o-HfO2 (space group Pca21, no. 29), Cu interstitial by HSE06 (remark: a lower state may be missing; the carriers may be the host's own; less sure for a partly filled d or f shell; a charge may not be stable; the host's gap may be too narrow; this method missed its lab check) => transition level above valence band (+3/+2) 0.31 eV, transition level below conduction band (+3/+2) 5.77 eV
low-density amorphous InGaZnO4 (5.24 g/cm³), In atom (bonded to 5 O at 2.06 to 2.29 Å), defect-free quenched configuration #3 by HSE06 on r²SCAN geometries (remark: such values missed their lab check, which had only other elements; a learned potential made the glass) => quadrupole coupling C_Q of ¹¹⁵In -295 MHz
Si(111) surface with each topmost Si atom bonded to one H atom, etch step (*Si)SiCl3 + H2O(g) → *SiH + SiCl3(OH)(g) (H2O breaking the last Si-Si back bond), 1.15 nm² surface cell by r²SCAN+rVV10 (remark: this method missed its lab check on barriers) => activation barrier (from the adsorbed state) 1.76 eV, transition-state energy (relative to the separated reactants) 1.55 eV, reverse barrier (from the adsorbed products) 2.50 eV, overall barrier (largest rise from any state to a later one, desorption included) 1.76 eV
Al1 Co1 (space group Pm-3m, no. 221), under uniaxial tension along [111], all other stress components relaxed by r2SCAN (remark: run without spin, though a magnetic state lies lower at the highest stress) => transverse strain (along [1-10], at 30% tensile strain) -5.3 %, transverse strain (along [1-10], at 32.5% tensile strain) -5.7 %
AlN (wurtzite), In content 8.33% and Lu content 8.33% of cation sites, zero stress, one Al40In4Lu4N48 special quasirandom structure (SQS), single-domain by PBEsol (remark: not checked against measurements) => elastic constant C11 326 GPa, elastic constant C12 134 GPa, elastic constant C13 111 GPa, elastic constant C33 305 GPa, elastic constant C44 94 GPa
clean silver (111) surface, ordered monolayer of the thiol C8H18S (R-SH → RS* + ½ H2, R = octyl), surface density 4.63 molecules per nm², 1 in each cell by optB88-vdW on rev-vdW-DF2 geometries (remark: not checked against measurements; without the metal adatoms that real thiolates bind) => reaction energy per molecule (from the uncoated surface and the gas, negative if favourable) -1.60 eV
N1 Ta2 (space group P-31m, no. 162), Sn interstitial by RPBE on r²SCAN geometries (remark: not checked against measurements) => solution energy (against bulk Sn) 8.90 eV
tetragonal P42/nmc ZrO2 with Ce substituting 18.8% of the cations, relaxed lattice parameters and positions (zero stress), one Zr26Ce6O64 SQS, no configurational averaging by r²SCAN+rVV10 (remark: not checked against measurements) => calculated band gap (counting any defect levels) 2.53 eV
bare W(110), ordered monolayer of the carboxylic acid C11H5F17O2 (R-COOH → RCOO* + ½ H2, R = 1H,1H,2H,2H-perfluorodecyl), 2.83 molecules per nm², 1 per cell by r²SCAN+rVV10 on rev-vdW-DF2 geometries (remark: not checked against measurements) => reaction energy per molecule (from the uncoated surface and the gas, negative if favourable) -3.02 eV, work function of the uncoated surface 5.03 eV
otherwise clean Ge(001)-2×1, reaction PH2* → PH* + H* (decomposition of an adsorbed fragment; the group's H moves to a surface Ge atom that is three or more bonds from its site, and its P atom bonds to a surface Sn atom that is bonded to its site) at the two atoms of one dimer (Ge-PH2 and Sn-H), 2.56 nm² cell by transition-state theory on r²SCAN+rVV10 (remark: this method missed its lab check on barriers) => log10 of the rate constant of crossing the barrier in s⁻¹ (300 °C) -7.3, log10 of the rate constant of crossing the barrier in s⁻¹ (400 °C) -4.4, log10 of the rate constant of crossing the barrier in s⁻¹ (500 °C) -2.1
corundum (Al2O3), La on the Al site neighboring the H interstitial, charge -1, atom: Al with 6 O at 1.74 to 2.14 Å, 3.4 Å from the defect by r²SCAN ΔSCF (remark: such values missed their lab check, which had only other elements) => core-level Al 2p binding-energy shift (relative to the perfect crystal) -0.69 eV, initial-state part of the Al 2p shift (relative to the perfect crystal) -0.66 eV, final-state (screening) part of the Al 2p shift (relative to the perfect crystal) -0.03 eV
Ca2Pt2In (space group C2/c), r2SCAN structure, axes b < c < a by r2SCAN => mean Fermi velocity 5.24 ×10⁵ m/s
Co (space group P63/mmc), cleavage through a sheet of Re on Co sites in the (0001) plane, 4.78 Re per nm² or 1 per 4 primitive cells of the plane, neutral cell, cut between atomic planes 1.98 Å apart by RPBE on rescaled PBEsol geometries (remark: not checked against measurements) => change in the rigid work of separation per Re atom (from the pure crystal's) 0.33 eV, peak traction (in rigid separation, estimated at PBEsol's peak opening) 30.9 GPa, relative change in the peak traction (from the pure crystal's, estimated at PBEsol's peak opening) 6.9 %
tetragonal (P42/nmc) HfO2 with Bi on 6.25% of the cation sites and compensating vacancies on 1.56% of the O sites, stress-free, one quasi-random Hf30Bi2O63 cell by r²SCAN+rVV10 (remark: this method missed its lab check; the tetragonal cell is distorted, and is tetragonal only on average) => energy relative to the polar Pca21 phase 43.7 meV per formula unit
[RuCl2(CO)3]2 + Si2H6 thermal ALD of Ru on an Ru(0001) substrate, doses: 10 Pa for 2 s then 100 Pa for 10 s, with 5 s purges by a mean-field microkinetic model on optB88-vdW//rev-vdW-DF2 (worse than guessing on published processes) (remark: this model missed its lab check; the model has no sink for the precursor's carbon, so any that stays limits growth; some by-products' volatility is assumed; self-limited growth) => net Ru growth per cycle (200 °C) 23 atoms/nm², net Ru growth per cycle (300 °C) 22 atoms/nm²
Ti substituting for Si at the coincidence interface of C54 TiSi2(001) with Si-terminated 3C-SiC(111), most stable site, one antisite atom per 0.59 nm², matched at 3:7 surface cells, rotated by 10.7°, SiC strained by 1.6% and 1%, with a the shortest axis and c the longest by r2SCAN (remark: an idealized interface, with no sites tried inside the SiC) => shortest Ti-Si distance from the antisite atom 2.51 Å, shortest Ti-Ti distance from the antisite atom 2.84 Å, shortest Ti-C distance from the antisite atom 3.05 Å, Bader charge of the Ti antisite atom 1.21 e, Hirshfeld magnetic moment of the Ti antisite atom 0.00 μB, Voronoi volume of the Ti antisite atom 15.4 Å³